We ran HSE06 on tetragonal AcSF in P4/nmm and found that its calculated E<sub>g</sub> is 2.92 eV.
When orthorhombic ordered Zr<sub>2.5</sub>Ti<sub>2.5</sub>Ge<sub>3</sub> in Amm2 is calculated with r2SCAN, the calculated E<sub>g</sub> is 0.00 eV.
When CsBaCuBr4 in P21/m is calculated with HSE06, the calculated E<sub>g</sub> is 4.10 eV.
When PaHI6 in C2/m is calculated with r2SCAN+rVV10, the calculated E<sub>g</sub> is 1.28 eV.
When monoclinic Pd(BF<sub>4</sub>)<sub>2</sub> in C2/m is calculated with HSE06, the calculated E<sub>g</sub> is 4.23 eV.
We ran HSE06 on monoclinic Ba<sub>20</sub>RhRu<sub>11</sub>O<sub>48</sub> in Pm and found that its calculated E<sub>g</sub> is 0.55 eV.
We ran r2SCAN on monoclinic Ba<sub>2</sub>MgAg<sub>2</sub> in C2/m and found that its calculated E<sub>g</sub> is 0.00 eV.
When tetragonal Hf<sub>5</sub>ZnIn<sub>4</sub> in P4/mmm is calculated with r2SCAN, the calculated E<sub>g</sub> is 0.00 eV.
When orthorhombic NiIr<sub>2</sub>Se<sub>5</sub> in Cmcm is calculated with HSE06, the calculated E<sub>g</sub> is 0.00 eV.
When orthorhombic CsTlAg<sub>2</sub>Cl<sub>4</sub> in I222 is calculated with r2SCAN+rVV10, the calculated E<sub>g</sub> is 2.44 eV.
We ran HSE06 on triclinic C<sub>14</sub>H<sub>17</sub>NO<sub>6</sub>S in P-1 and found that its calculated E<sub>g</sub> is 3.46 eV.
We ran HSE06 on rhombohedral Ce<sub>2</sub>(C<sub>3</sub>H<sub>2</sub>O<sub>6</sub>)<sub>3</sub>·6H<sub>2</sub>O in R32 and found that its calculated E<sub>g</sub> is 4.00 eV.
When orthorhombic Ba<sub>2</sub>NiF<sub>6</sub> in Cmce is calculated with HSE06, the calculated E<sub>g</sub> is 4.68 eV.
When monoclinic Li<sub>3</sub>Co(CO<sub>3</sub>)(PO<sub>4</sub>) in P2<sub>1</sub>/m is calculated with HSE06, the calculated E<sub>g</sub> is 4.87 eV.
We ran HSE06 on pyrochlore samarium zirconate (remark: 4f levels left out) and found that its calculated E<sub>g</sub> is 4.83 eV.
When hexagonal CaLaNi<sub>2</sub>Sb<sub>2</sub> in P6<sub>3</sub>/mmc is calculated with r2SCAN, the calculated E<sub>g</sub> is 0.00 eV.
We ran HSE06 on olivine-type lithium magnesium orthophosphate and found that its calculated E<sub>g</sub> is 7.60 eV.
When hexagonal Ca<sub>2</sub>Pt<sub>3</sub>Si in P6<sub>3</sub>/mmc is calculated with HSE06, the calculated E<sub>g</sub> is 0.00 eV.
When monoclinic NH<sub>4</sub>CN<sub>7</sub> in P2<sub>1</sub> is calculated with HSE06, the calculated E<sub>g</sub> is 4.75 eV.
We ran HSE06 on monoclinic Ca<sub>4</sub>CeN<sub>4</sub> in C2/m and found that its calculated E<sub>g</sub> is 1.13 eV.
We ran HSE06 on orthorhombic La<sub>2</sub>FeRu<sub>2</sub> in Immm and found that its calculated E<sub>g</sub> is 0.00 eV.
When rhombohedral ordered MgBr<sub>0.5</sub>Cl<sub>1.5</sub> in R-3m is calculated with r2SCAN+rVV10, the calculated E<sub>g</sub> is 5.96 eV.
We ran HSE06 on tetragonal CaFePdAs<sub>2</sub> in I-4m2 and found that its calculated E<sub>g</sub> is 0.00 eV.
When tetragonal Cu<sub>2</sub>AuAsS<sub>4</sub> in I-42m is calculated with HSE06, the calculated E<sub>g</sub> is 0.72 eV.
We ran HSE06 on rhombohedral MgFe<sub>2</sub>PaO<sub>6</sub> in R3 and found that its calculated E<sub>g</sub> is 1.84 eV.
When rhombohedral tristrontium tellurate in R-3 is calculated with HSE06, the calculated E<sub>g</sub> is 4.54 eV.
We ran r2SCAN on tetragonal MgCrRh<sub>6</sub> in P4/mmm and found that its calculated E<sub>g</sub> is 0.00 eV.
We ran r2SCAN on orthorhombic La<sub>2</sub>Ni<sub>5</sub>Si<sub>3</sub> in Ibam and found that its calculated E<sub>g</sub> is 0.00 eV.
When monoclinic BeGaF<sub>5</sub> in C2/c is calculated with r2SCAN, the calculated E<sub>g</sub> is 7.40 eV.
We ran HSE06 on tetragonal ordered Hg<sub>0.5</sub>Zn<sub>0.5</sub>Se in P-4m2 and found that its calculated E<sub>g</sub> is 0.91 eV.
We ran r2SCAN+rVV10 on triclinic C<sub>28</sub>H<sub>30</sub>MnN<sub>6</sub>O<sub>8</sub>S<sub>2</sub> in P-1 and found that its calculated E<sub>g</sub> is 0.13 eV.
When hexagonal Am(BF<sub>4</sub>)<sub>3</sub> in P6<sub>3</sub>/m is calculated with HSE06, the calculated E<sub>g</sub> is 3.74 eV.